Calculated properties

crystal; space group; case; functional; remark; defect formation enthalpy ΔH_f [eV]
In6P2As3Sb; P-4m2; neutral Sb-on-As antisite (site 2 of 2), 24-atom cell, from the pure elements; r²SCAN+rVV10; -; 0.54
cubic K2O6SnTa; Fm-3m, cubic; neutral Sn_i, pure-element reservoirs, 30-atom supercell; mBEEF; doubtful: it includes the strain energy of another functional's geometry; 0.44
monoclinic In2N4ScY; P2/m, monoclinic; neutral Y_Sc, pure-element reservoirs, 32-atom supercell; MACE-MPA-0 (machine-learned potential); -; 0.28
trigonal Bi2Hf6Si; P31m, trigonal; neutral V_Hf (11-fold site), pure-element reservoirs, 27-atom supercell; OFR2; doubtful: it includes the strain energy of another functional's geometry; 1.29